DFT results

According to GGA-PBEsol, an AgInBi(110) slab in F-43m (12.0 Å thick layer) (remark: doubtful) has a near-Fermi-level density of states (DOS, window half-width ≈ 0.2 eV) of 0.556 states/eV per atom. According to GGA-PBEsol, the (100) surface of Fe2PdNi2 in P4/mbm (6.7 Å film) has a magnetization M of 1.53 μB per atom. According to HSE, a Ta5Mn4Fe(110) slab in P4/mmm (4.3 Å thick layer) (remark: doubtful) has an E_vac − E_F of 4.54 eV. At the rVV10 level, a neutral sulfur-on-selenium antisite defect (site 2 of 5) in TiPt3S3Se5 in Cm (cell size N_atoms = 24) shows a near-Fermi-level density of states (DOS, window half-width ≈ 0.4 eV) of 0.220 states/eV per atom. According to GGA-PBEsol, the neutral titanium vacancy in G-phase Ti6Ni7Al16 (cell size N_atoms = 29) has a near-Fermi-level density of states (DOS, window half-width ≈ 0.4 eV) of 0.488 states/eV per atom. At the r²SCAN level, substitutional sodium on the lanthanum site in La2Cu2O5 in Pbam (substituted fraction x = 1/8) shows a near-Fermi-level density of states (DOS, window half-width ≈ 0.4 eV) of 0.211 states/eV per atom. At the r²SCAN level, an InGa3N3As(010) slab in Cm (8.7 Å thick layer) shows a surface formation energy of 0.48 J m⁻². At the HSE12 level, ScCuSnS3 in Cmc2_1 shows a calculated smallest direct gap of 2.486 eV. At the HSE level, Ca2MgAsSb in Cmc2_1 shows an average volume per atom of 28.0 Å³/atom. At the MACE-MPA-0 (machine-learned potential) level, Na4PtO4 in I4/m shows an average volume per atom of 13.9 Å³/atom. According to M06-HF, Fe2Si8As3P5 in P1 has a calculated bandgap energy of 5.48 eV. According to r²SCAN, hexagonal antiperovskite NaBa3N has a near-Fermi-level density of states (DOS, window half-width ≈ 0.4 eV) of 0.719 states/eV per atom.